We ran r2SCAN meta-GGA on an Au-on-Cu substitution (next to 3 Ca and 6 Mg) in trigonal CaMgCu (P31m) (site fraction 1/18) and found that its lattice constant a is 7.466 Å, its cell length c is 4.241 Å, its average bond length at the dopant site (9 nearest neighbors) is 2.905 Å and its relative change in volume per atom is 0.335 %.
When a (100) slab of tetragonal HfGeO4 (P4/nbm) (7.6 Å thick film) is calculated with HSE06 hybrid DFT, the electron affinity (EA) is 3.33 eV.